## monoclinic Ga2O3, C substituting for O (CO), O site (4 × Ga, 1.87–2.07 Å), q = -2
r²SCAN results
partial charge q from Bader analysis of one Ga atom 1.9 Å away from the defect center, the lower in signed value of 2 types there: 1.65 e
Bader charge of one Ga atom 1.9 Å from the defect center (higher value of the 2 types at that distance): 1.76 e
2-atom average of the Ga net atomic charge (Bader) at 2.0 Å from the defect center: 1.79 e
Bader effective charge of an individual O atom at a distance of 2.7 Å from the defect center: -1.31 e
2-atom average of the O net atomic charge (Bader) at 2.8 Å from the defect center: -1.32 e
4-atom average of the O net atomic charge (Bader) at 3.0 Å from the defect center: -1.31 e

## GaP, Cl substituting for P (ClP), charge state +2
r²SCAN results
4-atom average of the Ga net atomic charge (Bader) at 2.7 Å from the defect center: 0.83 e
11-atom average of the P net atomic charge (Bader) at 3.9 Å from the defect center: -0.78 e

## GaAs, pair made of C substituting for As and an As vacancy (CAs–VAs), charge state 0
r²SCAN results
partial charge q from Bader analysis of one Ga atom 3.9 Å away from the defect center, the lower in signed value of 2 types there: 0.43 e
Bader charge of one Ga atom 3.9 Å from the defect center (higher value of the 2 types at that distance): 0.80 e
Bader effective charge of an individual As atom at a distance of 4.4 Å from the defect center: -0.68 e
Bader effective charge of an individual As atom at a distance of 4.5 Å from the defect center: -0.66 e
Bader effective charge of an individual As atom at a distance of 5.1 Å from the defect center: -0.64 e
4-atom average of the As net atomic charge (Bader) at 5.2 Å from the defect center: -0.68 e

## GaN, pair made of P substituting for N and interstitial F (P_N–F_i), charge state -1
r²SCAN results
Bader effective charge of an individual Ga atom at a distance of 1.8 Å from the defect center: 1.52 e
2-atom average of the Ga net atomic charge (Bader) at 2.2 Å from the defect center: 1.43 e
4-atom average of the N net atomic charge (Bader) at 2.7 Å from the defect center: -1.60 e
2-atom average of the Ga net atomic charge (Bader) at 2.8 Å from the defect center: 1.70 e
Bader effective charge of an individual Ga atom at a distance of 3.0 Å from the defect center: 1.63 e
Bader effective charge of an individual Ga atom at a distance of 3.3 Å from the defect center: 1.40 e

## clean amorphous InGaZnO4 surface, surface Ga atom (bonded to 3 O, and to C of the adsorbate; 1.2 Å below the adsorbate-free surface's top heavy atom) beside intact adsorbed CF2, θ = 0.86 nm⁻²
r2SCAN on r2SCAN+rVV10 geometries results
remark: one small patch, and a learned potential made the glass; at best metastable, as a reacted form is lower; a bond of the surface opens
Bader atomic charge q(Ga) in the electronic ground state: 1.67 e
q_Bader(Ga) with the core hole (hole charge included): 1.99 e

## TiSi2 [Fddd], Ga substituting for Si (GaSi)
r²SCAN results
Ga Bader charge: -0.28 e
local magnetic moment on Ga: 0.0 μ_B
Ω_rel: 3.7 Å^3
d_min(Ga-Si): 2.56 Å
d_min(Ga-Ti): 2.59 Å

## WSi2 [I4/mmm], Ga_W at the (110) stacking fault, fault vector 1/4[1-11]
r²SCAN results
Bader charge of Ga at the site nearest the fault plane: 0.43 e
nearest-neighbor distance of Ga on the site nearest the fault plane: 2.503 Å
gallium Bader net charge away from the fault (bulk-like site): 0.45 e
Ga nearest-neighbour distance far from the fault plane: 2.637 Å
relaxation volume Ω_rel in the bulk-like region distant from the fault: 4.5 Å^3

## CuAu-type In0.5Ga0.5As, S substituting for As (SAs), q = +1, mostly random alloy modeled by alternating In/Ga (001) layers
r²SCAN results
2-atom average of the Ga net atomic charge (Bader) at 2.5 Å from the defect center: 0.76 e
2-atom average of the In net atomic charge (Bader) at 2.7 Å from the defect center: 0.79 e
4-atom average of the As net atomic charge (Bader) at 4.0 Å from the defect center: -0.69 e
4-atom average of the As net atomic charge (Bader) at 4.1 Å from the defect center: -0.69 e
3-atom average of the As net atomic charge (Bader) at 4.3 Å from the defect center: -0.69 e

## RuAl [Pm-3m], Ga_Al at the (112) APB, 1/2[11-1] translation, with the structure then moved off ideal parallel to the fault plane
r²SCAN results
Bader charge of Ga at the site nearest the fault plane: 0.12 e
nearest-neighbor distance of Ga on the site nearest the fault plane: 2.504 Å
gallium Bader net charge away from the fault (bulk-like site): 0.45 e
Ga nearest-neighbour distance far from the fault plane: 2.577 Å
relaxation volume Ω_rel in the bulk-like region distant from the fault: 0.5 Å^3

## Ga atom inserted into amorphous Si4O5N2, q = +3, ensemble mean over amorphous models, lowest-energy site in each
r²SCAN results
remark: a learned potential made the glass
net Bader charge of Ga: 1.71 e
total magnetisation: 0 μ_B

## one excess Ga atom in methyl-terminated silicate glass (SiCOH) having 2 methyl groups per 3 Si atoms, q = +1, ensemble mean over amorphous models, lowest-energy site in each
r²SCAN results
remark: the glass is a bond-switching model
net Bader charge of Ga: 0.86 e
total magnetisation: 0 μ_B

## InAs [F-43m], substitutional Ga on the In site at the (111) intrinsic stacking fault, charge state 0
r2SCAN (VASP) results
Bader charge of Ga at the site nearest the fault plane: 0.7 e
closest gallium–arsenic contact at the position nearest the plane of the fault: 2.498 Å
Ga off-site displacement (site nearest the fault plane): 0.00 Å
gallium Bader net charge away from the fault (bulk-like site): 0.7 e
minimum Ga–As distance far from the fault plane: 2.500 Å
distance of the Ga atom from its ideal site in the bulk-like region far from the fault: 0.00 Å

## Al [Fm-3m], cleavage along a (111) plane doped with Ga at Al sites, gallium sheet concentration 3.63/nm², equivalent to 1 in every 4 primitive planar cells, neutral supercell, split at an interlayer distance of 2.30 Å and then relaxed, Ga on the exposed face
r²SCAN results
Ga Bader charge: -0.65 e
d_min(Ga-Al): 2.821 Å
signed perpendicular distance Δz of Ga above the outermost atom of the host: 0.06 Å

## bare (-111) surface of monoclinic HfO2, Ga atom (bonded to 3 C, and to O of the surface) of intact adsorbed GaEt3, θ = 0.76 nm⁻²
r2SCAN on r2SCAN+rVV10 geometries results
Bader atomic charge q(Ga) in the electronic ground state: 1.36 e
q_Bader(Ga) with the core hole (hole charge included): 1.64 e
Bader electron gain ΔN of the adsorbate in response to core ionization (overestimates the transferred charge): 0.19

## Au [Fm-3m], Ga_Au at the unstable stacking fault along the 1/6[11-2] slip path on (111)
r²SCAN results
Bader charge of Ga at the site nearest the fault plane: 0.74 e
nearest-neighbor distance of Ga on the site nearest the fault plane: 2.781 Å
gallium Bader net charge away from the fault (bulk-like site): 0.73 e
Ga nearest-neighbour distance far from the fault plane: 2.888 Å
relaxation volume Ω_rel in the bulk-like region distant from the fault: -1.5 Å^3

## one Ga atom on free-standing pristine monolayer InSe, where it lands
r2SCAN+rVV10 results
net Bader charge of Ga: 0.61 e
d_min(Ga–Se): 2.88 Å

## extra gallium atom in organosilicate glass (SiCOH) in which every Si bears one methyl group, q = +2, ensemble mean over amorphous models, lowest-energy site in each
r²SCAN results
remark: the glass is a bond-switching model
net Bader charge of Ga: 1.40 e
total magnetisation: 1 μ_B

## amorphous Al2O3 with 7.2 F per nm², Ga atom (in C2H6Ga; bonded to 2 C, and to F of the surface) of reacted GaMe3 (split into C2H6Ga (on F) and CH3 (on Al)), coverage 0.90 per nm²
r2SCAN on r2SCAN+rVV10 geometries results
remark: one small patch, and a learned potential made the glass; the surface is metastable, as it has a lower form; other products may be lower
Bader atomic charge q(Ga) in the electronic ground state: 1.40 e
q_Bader(Ga) with the core hole (hole charge included): 1.70 e
Bader electron gain ΔN of the adsorbate in response to core ionization (overestimates the transferred charge): 0.14

## Al3Sc [Pm-3m], Ga replacing Sc at an intrinsic superlattice stacking fault with (111) fault plane, fault vector 1/3[-1-12]
r²SCAN results
Bader charge of Ga at the site nearest the fault plane: -0.58 e
nearest-neighbor distance of Ga on the site nearest the fault plane: 2.805 Å
gallium Bader net charge away from the fault (bulk-like site): -0.49 e
Ga nearest-neighbour distance far from the fault plane: 2.847 Å
relaxation volume Ω_rel in the bulk-like region distant from the fault: 0.9 Å^3